When GaCuBe2Te4 (I-42m) is calculated with DFT (LDA), the elastic-constant Debye temperature T_D is 281.9 K.

We ran r2SCAN+D3(BJ) on ordered MgSi0.5Sn0.5 (I4/mmm) and found that its density of states within about 0.2 eV of the Fermi energy is 0.319 states/eV per atom and its ⟨v_F⟩ is 11.63 10⁵ m/s.

When ZnCuSrBa (R3m) (with the lattice vectors of BaSrPtZn) is calculated with DFT (LDA), the density of states within about 0.2 eV of the Fermi energy is 0.736 states/eV per atom.

We ran DFT (PBEsol) on Ga3NSb2 (I-4m2) (with the lattice vectors of In3NSb2) and found that its calculated band-gap energy is 0.00 eV.

When EuNaS2 (R-3m) is calculated with hybrid DFT (HSE06), the atomic volume is 23.6 Å³ per atom.

When CdMg3O4 (R-3m) is calculated with DFT (r2SCAN), the incompressibility is 160 GPa.

We ran DFT (PBEsol) on PtCo3N (Pm-3m) (remark: without LO-TO splitting) and found that its highest-frequency Γ mode without LO–TO splitting is 572 cm-1.

When ZnNa2SiS2Se2 (Fmm2) (biaxial ε_∥ = +1.2%, (010) plane) is calculated with SCAN0, the calculated E_g^dir is 3.461 eV.

We ran DFT (PBEsol) on ZrPt2Ni (P4/mmm) and found that its incompressibility is 230 GPa.

When Cr3Si-type RhNb3 (+2% (111) biaxial strain, out-of-plane dimension fixed) is calculated with hybrid DFT (HSE06), the density of states within about 0.2 eV of the Fermi energy is 0.393 states/eV per atom, the E(ε) − E(0) is 20.00 meV per atom and the average in-plane stress (tensile positive) is 9.104 GPa.

When YCsO2 (R-3m) is calculated with SG4, the atomic volume is 18.0 Å³ per atom.

We ran r2SCAN+SOC on Mo2W2Si7Ge (I4mm) and found that its atomic volume is 13.6 Å³ per atom.

We ran DFT (r2SCAN) on Mo4TiNb (Cmm2) and found that its D_calc is 9.053 g/cm3, its average nearest-neighbor distance is 2.714 Å, its unit-cell parameter a is 3.175 Å, its lattice parameter b is 4.523 Å, its cell parameter along the c axis is 13.40 Å and its average Ti-site bond length (8 nearest neighbors) is 2.744 Å.

We ran hybrid DFT (HSE06) on ordered Ga0.8Al0.2N (R3m) and found that its calculated E_g^dir is 3.372 eV. Measurements on Ga0.8Al0.2N (alloy, P63mc) find an optical gap of 3.88 eV (film, n-type, on sapphire, from transmission cut-off near 320 nm, nominal composition, optical transmission).

We ran SevenNet-0 (machine-learned potential) on InGd2CaS (P4/mmm) (remark: not the ground state) and found that its elastic constant C44 is 10.01 GPa, its Poisson's ratio (Hill) is 0.352, its polycrystalline longitudinal elastic wave velocity v_l is 4.065 km s⁻¹, its shear sound speed (polycrystalline) is 1.942 km s⁻¹ and its elastic-constant Debye temperature T_D is 210.4 K.

We ran M08-SO on PtZrHfS6 (P3m1) (+2.25% (0001) biaxial strain, out-of-plane dimension fixed) and found that its calculated band-gap energy is 3.69 eV.

When FeLiF4 (Cmmm) (uniaxially strained by -0.8% along [100]) is calculated with r2SCAN+rVV10, the maximum local spin moment is 4.107 μB, the E(ε) − E(0) is 0.399 meV per atom and the longitudinal stress in uniaxial tension (+) or compression (−) is -1.517 GPa.

When VTiP (P-62m) is calculated with PBEsol+DMFT, the highest long-lived on-site d-electron moment in the paramagnetic (PM) phase is 0.519 μB, the highest instantaneous on-site magnetic moment of the d electrons is 1.925 μB and the m*/m_band is 1.396.

We ran DFT (PBEsol) on Zr2ZnN (Cmcm) and found that its density of states within about 0.2 eV of the Fermi energy is 0.494 states/eV per atom, its Hill shear modulus is 86.54 GPa, its isotropic Young's modulus in the Voigt–Reuss–Hill (VRH) scheme is 218.3 GPa, its Poisson's ratio (Hill) is 0.262, its polycrystalline longitudinal elastic wave velocity v_l is 6.124 km s⁻¹ and its shear sound speed (polycrystalline) is 3.480 km s⁻¹.

We ran PET-OMat-S (machine-learned potential) on AlBP2 (P3m1) and found that its lowest zone-centre optic mode frequency (negative when imaginary) is 79.82 cm-1.

When Mn4Ru2Al3Ga3 (I4/mmm) is calculated with DFT (r2SCAN), the atomic volume is 13.7 Å³ per atom.

When Hg2Pb2Se3Te (P3m1) is calculated with DFT (PBEsol), the ΔH_f is -0.20 eV per atom.

We ran DFT (r2SCAN) on ordered ZnS0.5Se0.5 (P6_3mc) and found that its calculated band-gap energy is 2.05 eV.

When Cs2ZnCl4 (I4/mmm) is calculated with BEEF-vdW, the atomic volume is 33.4 Å³ per atom.